[DFT-HSE06] LaFeSi3(1 0 0) surface [#107], 4.1 Å film: net magnetic moment = 0.58 μB per atom
[DFT-PBEsol] Li2Cu2TiS4(0 0 1) surface [#121], 5.6 Å film: ionization potential = 3.74 eV
[DFT-r2SCAN] MnCo4Pd [#10]: computed band gap = 0.00 eV
[DFT-PBEsol] CaAg3Ga3(0 1 0) surface [#11], 10.9 Å film: work function = 3.92 eV
[DFT-r2SCAN] CoAu3Cu2Sn6 [C2/m]: volume = 20.3 Å³ per atom
[r²SCAN+D3(BJ)-ATM] InAl2P2Sb(0 1 0) surface [#44], 12.4 Å film: surface energy = 0.83 J/m²
[DFT-HSE06] MnCo2Se6 [#12], two-dimensional crystal, 2 layers: work function = 5.92 eV
[DFT-HSE06] InBP2 [#156], Fe atom occupying an In lattice site (site 1 of 2), 1 in 8: density of states within about 0.4 eV of the Fermi level = 0.102 states/eV per atom
[DFT-r2SCAN] CaAg2AlS4 [#121], neutral Al monovacancy, 32-atom cell, from the pure elements: formation energy = 5.83 eV
[DFT (LDA)] Ag3In(10-10) surface [#194], 10.2 Å film (remark: doubtful): density of states within about 0.2 eV of the Fermi level = 0.321 states/eV per atom
[PBEsol+DMFT] Pt7Pd2 [#162]: largest lasting moment of a d shell in the paramagnet = 0.094 μB, largest instantaneous moment of a d shell = 0.769 μB, mass enhancement of the quasiparticles = 1.033
[r²SCAN+rVV10] Ge2BiGaTe5 [#160], neutral Bi self-interstitial, 36-atom cell: largest shift of a host atom = 0.546 Å